Computed values

Formula	Symmetry	Functional	Remark	Result
CoScTaO₅	Cmc2₁, orthorhombic	DFT-PBE	-	maximum local moment m_max 2.39 μ_B; saturation magnetic polarisation Js 0.00 T; energy of the lowest non-ferromagnetic order relative to the ferromagnetic state -27 meV per magnetic atom
K2WF7	P1	r2SCAN+U	the magnetic order is undecided	maximum local moment m_max 0.47 μ_B; saturation magnetic polarisation Js 0.07 T; energy of the lowest non-ferromagnetic order relative to the ferromagnetic state 0.0 meV per magnetic atom
GdYB₈	Cmmm, orthorhombic	DFT (r2SCAN)	-	maximum local moment m_max 6.99 μ_B; saturation magnetic polarisation Js 0.00 T; unsigned degree of spin polarisation at EF 0.0 %; energy of the lowest non-ferromagnetic order relative to the ferromagnetic state -16 meV per magnetic atom
Cs₃Ti₂Cl₉	P6₃/mmc, hexagonal	r2SCAN+rVV10	-	maximum local moment m_max 0.73 μ_B; saturation magnetic polarisation Js 0.00 T; energy of the lowest non-ferromagnetic order relative to the ferromagnetic state -114 meV per magnetic atom